{"compound": "CaPtAl5", "space_group": "P4/mmm", "method": "r²SCAN", "reflectance trough wavelength [nm]": 400, "minimum reflectance of the dip [%]": 49}
{"compound": "Al3Ge2La3Zn", "space_group": "P-62m", "method": "r²SCAN", "reflectance trough wavelength [nm]": 580, "minimum reflectance of the dip [%]": 57}
{"compound": "Cu4ScY3", "space_group": "P4/mmm", "method": "r²SCAN", "reflectance trough wavelength [nm]": 420, "minimum reflectance of the dip [%]": 31}
{"compound": "Nb8Ta", "space_group": "I4/mmm", "method": "r²SCAN", "reflectance trough wavelength [nm]": 590, "minimum reflectance of the dip [%]": 51}
{"compound": "ordered Mg2.5Zn0.5Ga2", "space_group": "P4/mmm", "method": "r²SCAN", "reflectance trough wavelength [nm]": 510, "minimum reflectance of the dip [%]": 57}
{"compound": "CaMg2Pd9", "space_group": "P4/mmm", "method": "r²SCAN", "reflectance trough wavelength [nm]": 480, "minimum reflectance of the dip [%]": 53}
{"compound": "Ir9ScTa2", "space_group": "P4/mmm", "method": "r²SCAN", "reflectance trough wavelength [nm]": 690, "minimum reflectance of the dip [%]": 48}
{"compound": "CPtSc3", "space_group": "Pm-3m", "method": "r²SCAN", "reflectance trough wavelength [nm]": 460, "minimum reflectance of the dip [%]": 41}
{"compound": "AlRuTiV", "space_group": "F-43m", "method": "r²SCAN", "reflectance trough wavelength [nm]": 600, "minimum reflectance of the dip [%]": 47}
{"compound": "Rh3Sc4", "space_group": "R-3m", "method": "r²SCAN", "reflectance trough wavelength [nm]": 390, "minimum reflectance of the dip [%]": 35}
{"compound": "CaMn7O12", "space_group": "Im-3", "method": "r²SCAN+U", "reflectance trough wavelength [nm]": 600, "minimum reflectance of the dip [%]": 13}
{"compound": "Al2Au2LaMg", "space_group": "P-3m1", "method": "r²SCAN", "reflectance trough wavelength [nm]": 610, "minimum reflectance of the dip [%]": 46}
{"compound": "Y2Ru2Al", "space_group": "Immm", "method": "r²SCAN", "reflectance trough wavelength [nm]": 530, "minimum reflectance of the dip [%]": 49}
{"compound": "YRh4B4", "space_group": "P42/nmc", "method": "r²SCAN", "reflectance trough wavelength [nm]": 510, "minimum reflectance of the dip [%]": 49}
{"compound": "Ga10Nd3Ni", "space_group": "Pmmm", "method": "r²SCAN", "reflectance trough wavelength [nm]": 460, "minimum reflectance of the dip [%]": 52}
{"compound": "YCoBC", "space_group": "P4/nmm", "method": "r²SCAN", "reflectance trough wavelength [nm]": 560, "minimum reflectance of the dip [%]": 44}